Calculated properties

At the transition-state theory on HSE06-D3(BJ)//r2SCAN+rVV10 level, the reaction O-H* + HfCl4 → O-HfCl3* + HCl at a full inhibitor layer of (dimethylamino)trimethylsilane (bound by SiMe3(NMe2) + H* → SiC3H9* + C2H7N; 3.1 per nm²), less one molecule per cell, on hydroxylated monoclinic HfO2(-111) slab with a terminal OH density of 2.3 nm⁻² and a bridging OH density of 2.3 nm⁻² (cell footprint 1.31 nm², gas pressure set to 10 Pa) (remark: not checked against measurements; from a constrained structure, not a true saddle; the reference layer relaxed to a lower form; with estimated vibrations) shows a common logarithm of the net per-site reaction rate in s⁻¹ at 150 °C, competition from other reactions ignored of -3.6, a common logarithm of the net per-site reaction rate in s⁻¹ at 250 °C, competition from other reactions ignored of -0.3 and a common logarithm of the net per-site reaction rate in s⁻¹ at 350 °C, competition from other reactions ignored of 1.9.

At the transition-state theory on optB88-vdW//r2SCAN+rVV10 level, the reaction O-[C5H10F3Si]* + MoO2Cl2 → O-MoOCl2(O[C5H10F3Si])* at a full inhibitor layer of (dimethylamino)dimethyl(3,3,3-trifluoropropyl)silane (bound by SiMe2(C2H4CF3)(NMe2) + H* → SiC5H10F3* + C2H7N; 2.1 per nm²), less one molecule per cell, on amorphous SiO2 with 4.1 OH per nm² (1.45 nm² cell, gas at 10 Pa) (remark: not checked against measurements; one patch of a glass that a learned potential made; the product can fall back, so it assumes a further step that takes 1 s; the slab has a lower form; with estimated vibrations) shows a common logarithm of the net per-site reaction rate in s⁻¹ at 250 °C, competition from other reactions ignored of -9.6, a common logarithm of the net per-site reaction rate in s⁻¹ at 400 °C, competition from other reactions ignored of -9.9 and a common logarithm of the net per-site reaction rate in s⁻¹ at 550 °C, competition from other reactions ignored of -10.8.